Calculated properties

HSE12s predicts that GaSiY2 (space group Pm, #6) has a volume of 22.9 Å³ per atom.
MACE-MPA-0 (machine-learned potential) predicts that Mn4Pt3Ni (space group P4/mmm) (on the lattice of Mn4Co3Ni) (remark: without LO-TO splitting) has a highest zone-center phonon frequency of 333 cm⁻¹.
r²SCAN gives Ag7Al (space group Fm-3m) a volume of 17.0 Å³ per atom.
PBEsol+D3(BJ) predicts that AgCa2I6Li (space group R3, #146) has a volume of 32.7 Å³ per atom.
WC predicts that TiRhAl2 (space group P4/mmm) has a density of states within about 0.2 eV of the Fermi level of 0.686 states/eV per atom and a mean Fermi velocity of 3.330 10⁵ m/s.
HSE06 predicts that Rb2CaThTe4 (space group P2/m) has a calculated band gap of 2.03 eV.
HSE06 predicts that Ba2CdIn2O6 (space group C2/m, #12) has a calculated smallest direct gap of 2.531 eV.
r²SCAN gives stannite Ag2CdGeSe4 (remark: doubtful: the gap is so narrow that the bands may be inverted) a hole mass (harmonic mean over directions) of 0.139 m_e.
PBEsol gives Cu2AgZn (space group Pm) a mean distance from the Cu site to its 13 nearest neighbours of 2.734 Å.
HLE17 predicts that GaAl6N3As4 (space group R3m) has a density of states within about 0.4 eV of the Fermi level of 0.071 states/eV per atom.
SOGGA gives Ga2Hf2VZn2Zr (space group C222, #21) a formation energy of -0.29 eV per atom.
PBEsol gives AsGaSZn (space group R3m, #160) a calculated band gap of 0.89 eV.